DFT results

- a-Al2O3-coated a-In3GaZn2O8, Al atom (bonded to 4 O at 1.74 to 1.88 Å; 2.7 Å from the defect's centre; 5.0 Å into the amorphous Al2O3 from the interface) at an O vacancy with added N (charge +1; 5.2 Å into the amorphous Al2O3 from the interface) in a stack: PBEsol ΔSCF on HSE06 geometries (remark: atoms' shifts narrowly missed their lab check; one small model of the interface; includes a wider rearrangement of the stack; the frozen core made Al's shifts 12% off in test molecules) Al 2p binding energy shift relative to the average inside the defect-free amorphous Al2O3 0.29 eV, Al 2p core-level shift in the initial-state approximation, relative to the average for atoms inside the amorphous Al2O3 in the absence of the defect 0.22 eV, Al 2p binding energy shift arising from final-state effects, relative to the average line inside the amorphous Al2O3 in the absence of the defect 0.07 eV
- OsBr → Os + Br (gas phase): PBE0-D3(BJ)//ωB97X-D3(BJ) (remark: not checked against measurements; includes a large, rough spin-orbit shift) bond dissociation energy (BDE) at 0 K 3.19 eV
- gaseous TiCl4(OH2), name: aquatetrachlorotitanium: ωB97M-V without VV10//ωB97X-D3(BJ) dipole moment μ 3.80 D
- rutile TiO2 with 1 Mg substituting for Ti and 1 Mg interstitial per 16 formula units, lowest-energy configuration found, relaxed to zero stress, space group Cm: r2SCAN+rVV10 (remark: not checked against measurements; the rutile cell can't hold a distortion that may lower it) effective coordination number (ECN) of magnesium 5.9, largest O displacement magnitude u_max from ideal positions 0.21 angstrom
- amorphous In-Ga-O with In:Ga = 3:1, In atom (bonded to 4 O and 1 H; to 5 O without the defect; 1.93 Å from the defect) at an O vacancy holding one H (charge -1; as H on metal; the missing O was bonded to 2 In and 1 Ga; nearest metals In at 2.0 Å, In at 2.0 Å, In at 3.4 Å, In at 3.4 Å and In at 3.5 Å): r2SCAN (remark: not checked against measurements; a learned potential made the glass; metals trap two of the electrons, and in HSE06 such forms are almost never as stable as charge +1; without the cell's charged background, about 0.2 eV higher per unit of positive charge; with the core hole its sign may differ) In 1s XPS binding energy shift (initial-state approximation) referenced to the mean of all In sites in the defect-free film -0.13 eV, In 1s binding energy shift without final-state effects, relative to the same atom in the absence of the defect -0.26 eV
- SiHCl3 adsorbed on Mo/Si-terminated tetragonal MoSi2(110): rev-vdW-DF2 (remark: this method missed its lab check) Ead (negative = bound) -1.82 eV, E_f [HCl(g)/SiH4(g)/H2(g) reference] -4.24 eV
- Co(0001) (clean surface), tricarbonyl(trimethylenemethane)ruthenium adsorbed on a full inhibitor layer of ethanol (bound by EtOH → C2H5O* + ½ H2; 5.4 per nm²), less one molecule per cell,, A = 1.47 nm² per cell: optB88-vdW//r2SCAN+rVV10 (remark: not checked against measurements; the reference layer relaxed to a lower form) adsorption energy for molecular (undissociated) adsorption, negative if favourable -0.64 eV
- β-gallium sesquioxide (C2/m, monoclinic), As at the O position, 3-coordinated O site shared by two Ga tetrahedra, net charge -1, arsenic shifted off the lattice site, phonon–carrier scattering omitted, N_defect = 1×10^20 cm^-3: r2SCAN + T-matrix and Boltzmann transport (remark: this method missed its lab check on dopants that give free carriers; the defect's scattering is probably a little low; the longest shear waves are probably too slow) average rate of phonon scattering by defects at 1 THz 1.5 ns⁻¹
- wurtzite AlN(0001) film sandwiched between Ti-terminated TiN(111) electrodes under short-circuit conditions, 12 cation layers thick, rock-salt TiN strained to match the film, abrupt interfaces, single domain: LDA on r2SCAN+rVV10 geometries (remark: not checked against measurements; sensitive to spin) E⊥ in the film (normal to the film plane, negative if opposing P) 0.9 MV/cm
- otherwise H-terminated Ge(110), reaction Cl* + H* → HCl(g) (recombinative desorption) at two bonded surface atoms (Ge-Cl and Ge-H), A = 1.36 nm² per surface cell: rev-vdW-DF2//r2SCAN+rVV10 (remark: not checked against measurements) reaction energy ΔEr to the isolated products 1.72 eV, energy of reaction to the adsorbed products (desorption not included) 1.51 eV, ΔE_des of the gaseous product 0.21 eV
- Co substituting for Al at the Σ3 (111)[1-10] symmetric tilt grain boundary in CsCl-type NiAl, 7.04 solute atoms per nm²: LDA + Landauer transport (remark: the same calculation in r2SCAN missed its lab check on pure metals' clean boundaries; the functionals differ widely on the added resistance; what a magnetic solute adds depends strongly on the functional; may not be converged) spin-up specific resistance 2.23 fΩ m², spin-down areal resistance 4.12 fΩ m²
- pair of neutral Nb and Ir atoms in vacuum, lowest unrestricted SCF solution located: scalar-relativistic r2SCAN twice the total spin projection (2S_z) at 0.45 Å 4, twice the total spin projection (2S_z) at 0.5 Å 4, twice the total spin projection (2S_z) at 0.6 Å 4, twice the total spin projection (2S_z) at 0.7 Å 4, twice the total spin projection (2S_z) at 0.8 Å 2, twice the total spin projection (2S_z) at 0.9 Å 2